{"compound": "amorphous indium-gallium oxide (1:5 In:Ga)", "system": "O atom (neighbours Ga at 1.89 Å (which has 5 O), Ga at 1.91 Å (4 O), In at 2.20 Å (5 O); 2.2 Å from the defect) at an O vacancy holding one H (charge +1; as H on metal; the missing O was bonded to 3 Ga; nearest metals Ga at 1.9 Å, Ga at 2.1 Å, Ga at 2.4 Å, Ga at 3.4 Å and Ga at 3.6 Å)", "method": "r2SCAN meta-GGA", "remark": "not checked against measurements; a learned potential made the glass; includes a lasting rearrangement of the glass; without the cell's charged background, about 0.2 eV higher per unit of positive charge; with the core hole its sign may differ", "initial-state O 1s binding-energy shift (relative to its element's mean in the defect-free film) [eV]": 0.45, "initial-state O 1s binding-energy shift (relative to the same atom without the defect) [eV]": 0.79}
{"compound": "non-crystalline In–Ga–Zn oxide with [In]:[Ga]:[Zn] = 1:4:1", "system": "O atom (bonded to 1 In, 2 Ga and 1 Zn; 3.63 Å from the defect) at an O vacancy (charge 0; the missing O was bonded to 1 In, 1 Ga and 1 Zn; nearest metals In at 2.3 Å, Zn at 2.3 Å, Ga at 2.6 Å, Ga at 2.6 Å and Zn at 3.2 Å)", "method": "r2SCAN meta-GGA", "remark": "not checked against measurements; a learned potential made the glass; it may ionize in a larger cell; includes a lasting rearrangement of the glass; with the core hole its sign may differ", "initial-state O 1s binding-energy shift (relative to its element's mean in the defect-free film) [eV]": 0.10, "initial-state O 1s binding-energy shift (relative to the same atom without the defect) [eV]": -0.01}
{"compound": "non-crystalline In–Ga–Zn oxide with [In]:[Ga]:[Zn] = 1:1:2", "system": "O atom (bonded to 3 In and 1 Zn; 2.99 Å from the defect) at interstitial H (charge -1; as H on metal; nearest metals Zn at 1.7 Å, Zn at 1.8 Å, Zn at 2.8 Å, Zn at 3.0 Å and In at 3.0 Å)", "method": "r2SCAN meta-GGA", "remark": "not checked against measurements; a learned potential made the glass; usually not the lowest form at this charge; without the cell's charged background, about 0.2 eV higher per unit of positive charge; with the core hole its sign may differ", "initial-state O 1s binding-energy shift (relative to its element's mean in the defect-free film) [eV]": -0.27, "initial-state O 1s binding-energy shift (relative to the same atom without the defect) [eV]": -0.15}
{"compound": "amorphous gallium-zinc oxide (1:1 Ga:Zn)", "system": "O atom (bonded to 2 Ga and 2 Zn; 3.39 Å from the defect) at interstitial H (charge +1; as a hydroxyl; nearest metals Ga at 2.4 Å, Zn at 2.4 Å, Ga at 2.7 Å, Ga at 2.7 Å and Zn at 2.9 Å)", "method": "r2SCAN meta-GGA", "remark": "not checked against measurements; a learned potential made the glass; includes a lasting rearrangement of the glass; without the cell's charged background, about 0.2 eV higher per unit of positive charge; with the core hole its sign may differ", "initial-state O 1s binding-energy shift (relative to its element's mean in the defect-free film) [eV]": 0.08, "initial-state O 1s binding-energy shift (relative to the same atom without the defect) [eV]": 0.04}
{"compound": "amorphous indium-zinc oxide (1:2 In:Zn)", "system": "O atom (bonded to 1 In and 3 Zn; 2.72 Å from the defect) at an O vacancy holding one H (charge -1; as H on metal; the missing O was bonded to 3 In and 2 Zn; nearest metals In at 1.8 Å, Zn at 2.1 Å, In at 2.3 Å, In at 2.8 Å and Zn at 2.9 Å)", "method": "r2SCAN meta-GGA", "remark": "not checked against measurements; a learned potential made the glass; it may ionize in a larger cell; metals trap two of the electrons, and in HSE06 such forms are almost never as stable as charge +1; without the cell's charged background, about 0.2 eV higher per unit of positive charge; with the core hole its sign may differ", "initial-state O 1s binding-energy shift (relative to its element's mean in the defect-free film) [eV]": 0.07, "initial-state O 1s binding-energy shift (relative to the same atom without the defect) [eV]": -0.01}
{"compound": "amorphous indium-zinc oxide (5:1 In:Zn)", "system": "O atom (bonded to 4 In; 3.59 Å from the defect) at an O vacancy holding two H (charge +2; as one H on metal and a hydroxyl; the missing O was bonded to 2 In and 1 Zn; nearest metals Zn at 1.9 Å, In at 2.3 Å, In at 2.5 Å, Zn at 2.7 Å and In at 3.4 Å)", "method": "r2SCAN meta-GGA", "remark": "not checked against measurements; a learned potential made the glass; without the cell's charged background, about 0.2 eV higher per unit of positive charge; with the core hole its sign may differ", "initial-state O 1s binding-energy shift (relative to its element's mean in the defect-free film) [eV]": -0.06, "initial-state O 1s binding-energy shift (relative to the same atom without the defect) [eV]": 0.11}
{"compound": "amorphous In-Ga-Zn oxide (In:Ga:Zn = 10:1:1)", "system": "O atom (bonded to 2 In and 1 Ga; 3.31 Å from the defect) at an O vacancy with one H 2.3 Å away (charge -1; as H on metal; the missing O was bonded to 3 In; the metals nearest to the vacant site are In at 1.5 Å, In at 1.9 Å, In at 2.3 Å, In at 3.1 Å and In at 3.5 Å)", "method": "r2SCAN meta-GGA", "remark": "not checked against measurements; a learned potential made the glass; it may ionize in a larger cell; metals trap two of the electrons, and in HSE06 such forms are almost never as stable as charge +1; without the cell's charged background, about 0.2 eV higher per unit of positive charge; with the core hole its sign may differ", "initial-state O 1s binding-energy shift (relative to its element's mean in the defect-free film) [eV]": -0.24, "initial-state O 1s binding-energy shift (relative to the same atom without the defect) [eV]": -0.14}
{"compound": "amorphous indium-gallium oxide (3:1 In:Ga)", "system": "O atom (bonded to 3 In and 1 Ga; 2.66 Å from the defect) at interstitial H (charge +1; as a hydroxyl; nearest metals Ga at 2.2 Å, In at 2.6 Å, In at 2.6 Å, In at 2.7 Å and In at 2.7 Å)", "method": "r2SCAN meta-GGA", "remark": "not checked against measurements; a learned potential made the glass; without the cell's charged background, about 0.2 eV higher per unit of positive charge; with the core hole its sign may differ", "initial-state O 1s binding-energy shift (relative to its element's mean in the defect-free film) [eV]": 0.43, "initial-state O 1s binding-energy shift (relative to the same atom without the defect) [eV]": 0.13}
{"compound": "amorphous In-Ga-Zn oxide (In:Ga:Zn = 5:1:3)", "system": "O atom (bonded to 1 In, 1 Ga and 1 Zn; 2.80 Å from the defect) at interstitial H (charge -1; as H on metal; nearest metals In at 1.8 Å, In at 1.9 Å, Zn at 2.8 Å, Ga at 2.9 Å and Zn at 3.2 Å)", "method": "r2SCAN meta-GGA", "remark": "not checked against measurements; a learned potential made the glass; usually not the lowest form at this charge; without the cell's charged background, about 0.2 eV higher per unit of positive charge; with the core hole its sign may differ", "initial-state O 1s binding-energy shift (relative to its element's mean in the defect-free film) [eV]": -0.53, "initial-state O 1s binding-energy shift (relative to the same atom without the defect) [eV]": 0.15}
{"compound": "non-crystalline In–Ga–Zn oxide with [In]:[Ga]:[Zn] = 1:3:6", "system": "O atom (bonded to 1 In, 1 Ga and 1 Zn; 2.96 Å from the defect) at an O vacancy (charge +2; the missing O was bonded to 1 Ga and 3 Zn; nearest metals Zn at 2.0 Å, Zn at 2.5 Å, Zn at 2.8 Å, Zn at 2.8 Å and Ga at 3.0 Å)", "method": "r2SCAN meta-GGA", "remark": "not checked against measurements; a learned potential made the glass; includes a lasting rearrangement of the glass; without the cell's charged background, about 0.2 eV higher per unit of positive charge; with the core hole its sign may differ", "initial-state O 1s binding-energy shift (relative to its element's mean in the defect-free film) [eV]": -0.20, "initial-state O 1s binding-energy shift (relative to the same atom without the defect) [eV]": -0.11}
{"compound": "amorphous In-Ga-Zn oxide (In:Ga:Zn = 3:1:1)", "system": "O atom (bonded to 2 In and 1 Ga; 2.91 Å from the defect) at interstitial H (charge +1; as a hydroxyl; nearest metals Zn at 2.2 Å, In at 2.4 Å, In at 2.6 Å, Ga at 2.6 Å and In at 2.9 Å)", "method": "r2SCAN meta-GGA", "remark": "not checked against measurements; a learned potential made the glass; without the cell's charged background, about 0.2 eV higher per unit of positive charge; with the core hole its sign may differ", "initial-state O 1s binding-energy shift (relative to its element's mean in the defect-free film) [eV]": 0.15, "initial-state O 1s binding-energy shift (relative to the same atom without the defect) [eV]": -0.03}
{"compound": "amorphous In-Ga-Zn oxide (In:Ga:Zn = 2:3:1)", "system": "O atom (bonded to 2 In, 1 Ga and 1 Zn; to 2 In and 1 Ga without the defect; 3.08 Å from the defect) at interstitial H (charge -1; as a hydroxyl; nearest metals Ga at 2.4 Å, Ga at 2.5 Å, In at 2.6 Å, Ga at 2.7 Å and In at 2.9 Å)", "method": "r2SCAN meta-GGA", "remark": "not checked against measurements; a learned potential made the glass; it may ionize in a larger cell; metals trap two of the electrons, and in HSE06 such forms are almost never as stable as charge +1; without the cell's charged background, about 0.2 eV higher per unit of positive charge; with the core hole its sign may differ", "initial-state O 1s binding-energy shift (relative to its element's mean in the defect-free film) [eV]": -0.69, "initial-state O 1s binding-energy shift (relative to the same atom without the defect) [eV]": -0.50}